DFT results

DFT (r2SCAN) gives a neutral C monovacancy in titanium silicon carbide (space group P63/mmc) (C chemical potential set to that of the pure element) (remark: not checked against measurements) a defect formation energy of 2.69 eV.